Crystal	Space group	System	Functional	Remark	Result
S at the coincidence interface of Ru(0001) with bcc Ta(110)	-	one solute atom per 0.76 nm², matched at 6:5 surface cells, rotated by 19.5°, Ta strained by 0.2% and -1.8%	r2SCAN	not checked against measurements; an idealized interface, with no sites tried inside the Ta	segregation energy from a substitutional site in bulk Ru (negative if bound) (most stable site) -1.68 eV
(-111) facet of HfF4	-	reaction Hf(C2H5)3* + F* + Zn(C2H5)2(g) → Hf(C2H5)4* + ZnF(C2H5)(g) at a top Hf atom (originally bonded to 6 F), 1.78 nm^2 surface supercell	RPBE//r²SCAN+rVV10	not checked against measurements	reaction energy of the ligand's uptake 2.24 eV
ScAl	Pm-3m	He trapped at a vacancy of Al	PBEsol on rescaled r²SCAN geometries	not checked against measurements	log10 of the vacancies per host atom needed to trap half of the He (100 °C) -18.3; log10 of the vacancies per host atom needed to trap half of the He (400 °C) -10.4; log10 of the vacancies per host atom needed to trap half of the He (800 °C) -6.8
α-cristobalite SiO2(101) surface with 4.9 single silanol groups per nm²	-	band of the rock of CH3 bonded to C (mixed with the skeletal bend at O bonded to two Al and C; skeletal bend at Al bonded to C and three O; the 5th highest in wavenumber of 5 such; 3 modes per cell) at the reacting site after the step O-SiMe3* + [AlMe2(OiPr)]2 → O-Al2Me3(OiPr)2* + SiMe4 (earlier: SiMe3(NMe2) binds at O-H and loses NMe2 as HNMe2), supercell cross-section 1.6 nm²	r²SCAN+rVV10	such values missed their lab check in r2SCAN+rVV10; the product may have lower forms; less sure, as it couples to atoms that were held	harmonic wavenumber (intensity-weighted mean) 433 cm-1; harmonic wavenumber with D in place of H 383 cm-1
the gas-phase dissociative electron attachment e⁻ + Ta(NtBu)F → TaF⁻ + NtBu	-	-	CCSD(T)//ωB97X-D3(BJ)	not checked against measurements	thermochemical threshold energy at 0 K 5.44 eV
In2O3 (amorphous)	-	O atom (bonded to 4 In; to 3 In without the defect; 3.74 Å from the defect) at interstitial H (charge +1; as a hydroxyl; nearest metals In at 2.4 Å, In at 2.6 Å, In at 2.7 Å, In at 2.9 Å and In at 3.0 Å)	LAK on r²SCAN geometries	such values missed their lab check; a learned potential made the glass	quadrupole coupling C_Q of ¹⁷O -3.56 MHz
Si-N bond scission by aqueous H3PO4 in SiF3-N(SiH3)2 (a model cluster for Si3N4)	-	no extra explicit H2O, [etchant] = 1 M, associative mechanism	ωB97M-V/C-PCM//B3LYP-D4	this method missed its lab check; ωB97M-V's Si-N barriers are far below those from measured etch rates	Gibbs energy barrier at 25 °C (largest rise from the reactants or any minimum reached first) 44.0 kJ/mol; log10 of the Eyring rate per bond in s⁻¹ (25 °C, 1 mol/L of etchant) 5.1
β-Ga2O3	C2/m	C on O's site next to S on O's site, charge +1, spin 1/2, on the O site with 3 Ga at a mean 1.91 Å and the O site with 3 Ga at a mean 1.91 Å, about C1 symmetry, nucleus: C with 1 S at 1.75 Å and 2 Ga at 1.94 to 2.02 Å, part of the defect and with the most spin	r²SCAN on HSE06 geometries	this charge is never the stable one	net spin on the atom (in its Voronoi cell) 0.650 electrons
GaN	P63mc	Ca replacing Ga at a screw-type threading dislocation with a c-type Burgers vector, b = [0001], u = [0001], lowest-energy core of those found, linear defect density 1/(10.4 Å)	r2SCAN	this method missed its lab check in Si	binding energy to the dislocation (positive if they attract, Fermi level at mid-gap, charge 0 at the core and -1 in the bulk) 1.88 eV; binding energy to the dislocation (positive if they attract, charge +1) 4.06 eV; binding energy to the dislocation (positive if they attract, charge 0) 2.93 eV; binding energy to the dislocation (positive if they attract, charge -1) 1.74 eV
fully OH-covered Si-face 4H-SiC(0001) surface (one OH on each surface Si)	-	band of the rock of CH3 bonded to Si (mixed with the Si-O stretch of OH bonded to Si; the highest in wavenumber of 3 such; 3 modes per cell) at the reacting site after the step O-H* + SiMe3(NMe2) → O-SiMe3* + HNMe2, supercell cross-section 1.0 nm²	rev-vdW-DF2	not checked against measurements; an idealized termination; the product may have lower forms	infrared intensity (per cell, field normal to the surface) 63 km/mol
(100) surface of Si0.5Ge0.5 in the 2×1 reconstruction with one H at each end of every dimer	-	etch step H2O2(g) → H2O (near the surface, with no covalent bond to it) + O (on a further Ge and its neighbour Si), with the surface's Ge-Si parted (the first reaction of H2O2 near the Si-Si back bond of (*GeH)(*Si)2SiH), near the site: one Si that starts bonded to Si at 2.35, Ge at 2.38, Ge at 2.40 and Ge at 2.41 Å, 1.22 nm² cell	r²SCAN+rVV10	its k-points omit Γ, so the gap may be too wide; one random arrangement of the alloy	highest occupied level of the slab (before the step, relative to vacuum) -5.06 eV; lowest unoccupied level of the slab (before the step, relative to vacuum) -3.38 eV
Si	Fd-3m	Tl_Si at the extrinsic Frank partial, Burgers vector 1/3⟨111⟩, line along ⟨110⟩, fault plane (111), core structure: 5/7 ring, with every atom fourfold, one defect per 15.4 Å of line	r2SCAN	this method missed its lab check	binding energy to the dislocation (positive if they attract, Fermi level 0.16 eV above the valence band) 1.62 eV; binding energy to the dislocation (positive if they attract, Fermi level 0.42 eV above the valence band) 1.10 eV
uncovered (110) face of molybdenum	-	band of the rock of CH3 bonded to C (the 2nd highest in wavenumber of 3 such; one mode per cell) at the reacting site after the step AlMe2(OiPr) → AlMe(OiPr)* + Me*, supercell cross-section 1.1 nm²	r²SCAN+rVV10	the product may have lower forms	share of the named motion in the band 80 %
rutile GeO2	P42/mnm	Os on Ge's site, in its lowest form at each charge	r2SCAN	the spin is unsure; the supercell may bias an open shell's anisotropy; not checked against measurements	lowest principal value of the elastic dipole (positive if it expands the crystal) (charge +1, Fermi level at the valence band top) 6.0 eV; middle principal value of the elastic dipole (positive if it expands the crystal) (charge +1, Fermi level at the valence band top) 9.0 eV; highest principal value of the elastic dipole (positive if it expands the crystal) (charge +1, Fermi level at the valence band top) 12.3 eV
Zn-site-doped ZnO (P63mc, [Bi]/([Bi]+[Zn]) = 2.78%, N_Bi = 1.2×10²¹ cm⁻³)	-	periodically doped with neutral impurities, r2SCAN cell parameters from before doping, excluding SOC	r2SCAN	not checked against measurements	Fermi level above the conduction band edge (undoped host with as many electrons in jellium) 1.222 eV
cubic diamond (C)	-	pair made of the C self-interstitial and substitutional Sn, charge -1, Cs symmetry, local vibrational mode: the 2nd highest of 5 found about its light atoms	RPBE at r²SCAN's lattice	the defect has a further local mode, which wasn't calculated	harmonic wavenumber 1631 cm-1
RuCl2(CO)3 on Si-precovered Ru(0001) (11.8 Si/nm²)	-	cell cross-section 1.02 nm^2	rev-vdW-DF2	the surface itself rearranges; an adsorbed state may be short-lived; it may split as it lands; the layer has a lower arrangement that the search missed	net Bader charge on the adsorbate -1.72 e; work function change on adsorption 0.10 eV; highest harmonic wavenumber of the adsorbate 2035 cm-1
the transition state of the gas-phase abstraction Si(CH3)3(N(CH3)2) + Cl → Si(CH2)(CH3)2(N(CH3)2) + HCl	-	doublet path	ωB97X-D3(BJ)	-	magnitude of the imaginary frequency 973 cm-1; total Hirshfeld charge on the first reactant's atoms 0.21 e; net spin population on the first reactant's atoms 0.67
uncharged 180° domain wall in an SnS-type monolayer of GeS	-	at +4% strain along the armchair axis with the other axis held, started on a row with an upper metal, two walls per 10 cells	PBEsol	not checked against measurements; the wall may be at a saddle, and functionals differ widely	wall energy (negative if stripes are preferred) 93.11 meV/Å; wall width (from the steepest gradient between rows) 5.2 Å; peak polar displacement between the walls as a share of the uniform layer's 0.99
(-111) facet of HfF4	-	reaction Hf* + 4 F* + Zn(C2H5)2(g) → Hf vacancy + HfF3(C2H5)(g) + ZnF(C2H5)(g) at a top Hf atom (originally bonded to 6 F), 1.78 nm^2 surface supercell	rev-vdW-DF2//r²SCAN+rVV10	r2SCAN+rVV10 missed its lab check on which materials etch	overall reaction energy per atom removed 3.35 eV
amorphous phase of WO3	-	reaction W-O + HBr → W-Br + H-O of one molecule with one W-O bond, at one 1.69 Å bond picked as typical, with the attacked W bonded to 5 O, and the leaving O to 1 W, at the transition state	r²SCAN+rVV10	a learned potential made the glass; its cells are open ones, with large voids; the attacked bond doesn't fully break	Bader charge of the attacked W 3.02 e; Bader charge of the leaving O -1.05 e; Bader charge of the molecule's Br -0.58 e; Bader charge of the transferred H 0.60 e
Pd2Si	P-62m	vacancy-mediated migration of Sn, occupying the Pd lattice site, associated with a missing Pd atom	r2SCAN	not checked against measurements; the host rearranges differently round the pair and the lone vacancy	solute-vacancy binding energy (positive if they attract) 0.34 eV
alpha-Al2O3	-	pair made of Zr on the Al site and N on the O site, charge 0, atom: Zr with 1 N at 1.91 Å and 5 O at 2.01 to 2.24 Å, part of the defect	HSE06 ΔSCF on r²SCAN geometries	such values missed their lab check, which had only other elements	core-level Zr 3d binding-energy shift (relative to Zr on Al's site at charge +1) -1.64 eV
a-InGaZnO (In:Ga:Zn = 3:1:1)	-	O atom (bonded to 1 In, 2 Ga and 1 Zn at 1.86 to 2.30 Å), sample 7, generated by quenching, no defect introduced	HSE06 on r²SCAN geometries	such values missed their lab check; a learned potential made the glass; the sign means little, as η is near 1	quadrupole coupling C_Q of ¹⁷O 3.42 MHz